First-principles data

formula	case	functional	remark	result
C dangling bond (backed by three Si, a C adatom on the hollow site) near the interface of SiO2 on the polar faces of 4H-SiC (model 4)	0.4 Å into a-SiO2 from interface 1, SiO2/4H-SiC(0001) (Si face)	HSE06 hybrid DFT	one site in one model; this method missed its lab check	(0/-1) charge transition level above the VBM of amorphous SiO2 4.63 eV; (0/-1) charge transition level below the CBM of amorphous SiO2 2.85 eV
Y on Hf's site near the interface of monoclinic HfO2(001) on amorphous SiO2	0.9 Å from interface 2 on the m-HfO2 side, 7-fold O-coordinated site	HSE06 hybrid DFT	one site in one model; a metastable level; this method missed its lab check	(0/-1) charge transition level above the VBM of amorphous SiO2 2.06 eV; (0/-1) charge transition level below the CBM of amorphous SiO2 5.41 eV
O vacancy near the amorphous SiO2/amorphous InGaZnO4 interface	z = 1.3 Å into a-InGaZnO4 (z = 0 at interface 1), bonding neighbors: 1 Ga, 2 In	HSE06 hybrid DFT	one site in one model; one charge is only metastable; the glass itself may hold the carrier; not converged with the cell's size; a lower structure may be missing; this method missed its lab check	(+2/0) charge transition level above the VBM of amorphous SiO2 3.17 eV; (+2/0) charge transition level below the CBM of amorphous SiO2 4.30 eV
interstitial H near the interface of SiO2 on Si0.75Ge0.25(001) strained to Si	distance from interface 1 8.3 Å into Si0.75Ge0.25, charge +1 structure bonded to 1 Ge + 1 Si, charge -1 structure bonded to 1 Si	HSE06 hybrid DFT	one site in one model; a metastable level; this method missed its lab check	(0/-1) charge transition level above the VBM of amorphous SiO2 3.96 eV; (0/-1) charge transition level below the CBM of amorphous SiO2 3.51 eV
H interstitial near the SiO2–Si(111) interface	9.0 Å into Si, measured from interface 2, 2 Si bonds (q = +1), 1 Si bonds (q = -1)	HSE06 hybrid DFT	one site in one model; a metastable level; this method missed its lab check	(0/-1) charge transition level above the VBM of amorphous SiO2 4.29 eV; (0/-1) charge transition level below the CBM of amorphous SiO2 3.19 eV